According to vdW-DF-C09, HfPtSe4 (C2/m) (+2% biaxial strain in the (100) plane, other dimensions held) has an E_strained − E_unstrained of 7.436 meV/atom and an average in-plane stress (σxx + σyy)/2 (tensile > 0) of 2.555 GPa. According to r²SCAN, ScInGa2O6 (R3) (+1.5% biaxial strain in the (0001) plane, other dimensions held) has an E_strained − E_unstrained of 7.439 meV/atom and an average in-plane stress (σxx + σyy)/2 (tensile > 0) of 7.324 GPa. According to PBE, Sc2AlGaO6 (Cm) (+2.4% biaxial strain in the (010) plane, other dimensions held) has an E_strained − E_unstrained of 14.48 meV/atom and an average in-plane stress (σxx + σyy)/2 (tensile > 0) of 8.526 GPa. According to Stillinger-Weber (force field), Cd3Hg3SeTe5 (Cm) (+1% uniaxial strain along [100]) has an E_strained − E_unstrained of 0.495 meV/atom and a uniaxial stress σ (positive in tension) of 0.484 GPa. According to PET-OMat-S (machine-learned potential), WTiO4 (Cmmm) (+1.12% shear strain between [100] and [010]) (remark: doubtful: it relaxed to a cell whose proportions differ from the given one's by over 8%) has an E_strained − E_unstrained of 0.182 meV/atom and a shear stress τ of 0.451 GPa. According to r²SCAN, Co2InSb (P2_1) (+0.75% uniaxial strain along [001]) has an E_strained − E_unstrained of 0.294 meV/atom and a uniaxial stress σ (positive in tension) of 0.874 GPa. At the PBE level, Ti2Si2N4SO (Cm) (-1.5% biaxial strain in the (001) plane, other dimensions held) shows an E_strained − E_unstrained of 6.180 meV/atom and an average in-plane stress (σxx + σyy)/2 (tensile > 0) of -4.752 GPa. According to LDA, PtNi3GeSi3 (Pm) (-3% uniaxial strain along [100]) (remark: doubtful) has an E_strained − E_unstrained of 7.520 meV/atom.